DFT results

r²SCAN+rVV10 run on BaIrP [P213] finished: formation energy per atom = -1.08 eV/atom
DFT-r2SCAN run on B2 TiOs [Pm-3m] finished: formation energy per atom = -0.81 eV/atom
DFT-r2SCAN run on triclinic BaPbGaF7 [P-1] finished: formation energy per atom = -3.24 eV/atom
r²SCAN+rVV10 run on α-NaFeO2-type KBiSe2 finished: formation energy per atom = -0.93 eV/atom
DFT-r2SCAN run on tetragonal Na5BrCl4 [I4/mmm] finished: formation energy per atom = -2.03 eV/atom
DFT-r2SCAN run on tetragonal LuIr4B4 [I41/acd] finished: formation energy per atom = -0.51 eV/atom
r²SCAN+rVV10 run on tetragonal AcAlN2 [I-42d] finished: formation energy per atom = -1.37 eV/atom
DFT-r2SCAN run on rhombohedral TiWAlB6 [R3m] finished: formation energy per atom = -0.47 eV/atom
r²SCAN+rVV10 run on Cs2LiScBr6 [P-6m2] finished: formation energy per atom = -1.99 eV/atom
DFT-r2SCAN run on orthorhombic Y5Ni2Pb [Pmmn] finished: formation energy per atom = -0.37 eV/atom
r²SCAN+rVV10 run on monoclinic Li11Ta3O12F2 [C2/m] finished: formation energy per atom = -2.81 eV/atom
DFT-r2SCAN run on BaLaCuO4 [C2/m] finished: formation energy per atom = -2.45 eV/atom
HSE06+D3 run on orthorhombic PtSbP [Pbca] finished: formation energy per atom = -0.67 eV/atom
DFT-r2SCAN run on rhombohedral LiGdOSe [R-3m] finished: formation energy per atom = -2.60 eV/atom
r²SCAN+rVV10 run on monoclinic K2BaTe2 [C2/m] finished: formation energy per atom = -1.50 eV/atom
r²SCAN+rVV10 run on orthorhombic LiCe2N3 [Immm] finished: formation energy per atom = -1.41 eV/atom
DFT-r2SCAN run on Li2ZnF4 [P4122] finished: formation energy per atom = -2.92 eV/atom
r²SCAN+rVV10 run on tetragonal bismuth(III) oxyiodide [P4/nmm] finished: formation energy per atom = -1.10 eV/atom
DFT-PBE run on B2 LuIr finished: formation energy per atom = -0.89 eV/atom [measured: formation enthalpy = -171 kJ/mol (298 K, high temperature calorimetry)]
DFT-r2SCAN run on tetragonal LaNiSi [I41md] finished: formation energy per atom = -0.73 eV/atom
DFT-PBEsol run on rhombohedral Cu3RhCl6 [R3] finished: formation energy per atom = -0.54 eV/atom
DFT-r2SCAN run on tetragonal Li13MgO6(PO4) [P-4] finished: formation energy per atom = -2.12 eV/atom
rev-vdW-DF2 run on wolframite-type magnesium wolframate finished: formation energy per atom = -2.60 eV/atom [measured: formation enthalpy = -345.2 kcal/mol (298 K)]
DFT-r2SCAN run on Li2ZnAl2O5 [C2/m] finished: formation energy per atom = -2.66 eV/atom